First-principles data

orthorhombic SrCu2O3 (strontium copper oxide) (#59), point defect H_O (6-fold site), 1-in-24 replacement
functional: HSE03
density of states within about 0.4 eV of the Fermi level: 0.268 states/eV per atom

VPd5Au2 (I4/mmm), (100) surface, 7.9 Å film
functional: DFT (PBEsol)
net moment: 0.1 μB/atom

(001)-oriented tetragonal intermetallic CrAl2 surface (#141), film thickness 11.5 Å
functional: HISS
computed band gap: 0.0 eV

monoclinic Mg2BrI3 (#6), neutral point defect O_i, 24 atoms per supercell, pure elements as reference
functional: r2SCAN+D3(BJ)
defect formation energy: -0.6 eV

Nb2CP MAX phase
functional: DFT-LDA
density of states within about 0.4 eV of the Fermi level: 0.348 states/eV per atom

Cd4HgZnTe6 (Cm), neutral H interstitial, 36-atom cell, from the pure elements
functional: r2SCAN meta-GGA
remark: doubtful
defect formation energy: 1.6 eV

orthorhombic intermetallic Ti2Zn5Sn (#55), point defect Cd_Zn (site 3 of 3), 1-in-20 replacement
functional: GAM
density of states within about 0.4 eV of the Fermi level: 0.445 states/eV per atom

(010)-oriented orthorhombic intermetallic MnFe2Co8Ni surface (#35), film thickness 15.7 Å
functional: DFT (PBEsol)
surface energy: 3.3 J/m2